Q: What does HSE06 give for GaAl4As4Sb in Cm?
A: The calculated largest energy gap near the Fermi level is 0.944 eV and the calculated E<sub>LUMO</sub> − E<sub>HOMO</sub> is 0.944 eV.

As measured, Ga0.75Al0.25As (alloy, F-43m) has a band gap of 1.81 eV (film, 300 K, direct, reflectivity).
Q: What does HSE06@PBE give for a neutral Al-on-Ga antisite defect (site 2 of 3) in Al1 As4 Ga3 in P3m1 (supercell size: 32 atoms)?
A: The calculated largest energy gap near the Fermi level is 1.173 eV and the calculated E<sub>LUMO</sub> − E<sub>HOMO</sub> is 1.173 eV.

Task: estimate the PBE+D3 result for a neutral native Se interstitial in Li2 Rb2 S1 Se1 in P2<sub>1</sub>/m (supercell size: 24 atoms).
Answer: calculated largest energy gap near the Fermi level 2.566 eV and calculated E<sub>LUMO</sub> − E<sub>HOMO</sub> 2.566 eV

Task: estimate the PBE result for a neutral Ge vacancy (next to 2 S and 3 Se) in a sheet of Ge4SSe3 (32-atom cell).
Answer: calculated largest energy gap near the Fermi level 1.002 eV and calculated E<sub>LUMO</sub> − E<sub>HOMO</sub> 0.000 eV

Measurements on undoped BN (phase not stated) find a band gap of 6.0 eV.
Q: What does PBE give for C on the N site in w-BN (site fraction 1/18)?
A: The calculated largest energy gap near the Fermi level is 4.693 eV and the calculated E<sub>LUMO</sub> − E<sub>HOMO</sub> is 0.000 eV.

Task: estimate the GFN1-xTB (tight binding) result for Hf1 O8 Ti3 in Pm (remark: doubtful: it relaxed to a cell whose proportions differ from the given one's by over 8%).
Answer: calculated largest energy gap near the Fermi level 2.038 eV and calculated E<sub>LUMO</sub> − E<sub>HOMO</sub> 2.038 eV

Q: What does PBE give for Nb on the Ti site in Ba1 Fe2 O6 Ti1 in R3 (site fraction 1/4)?
A: The calculated largest energy gap near the Fermi level is 0.803 eV and the calculated E<sub>LUMO</sub> − E<sub>HOMO</sub> is 0.000 eV.

Task: estimate the HSE06@PBE result for a neutral Zr vacancy defect in Hf3 O8 Zr1 in P-42m (supercell size: 48 atoms).
Answer: calculated largest energy gap near the Fermi level 5.792 eV and calculated E<sub>LUMO</sub> − E<sub>HOMO</sub> 5.792 eV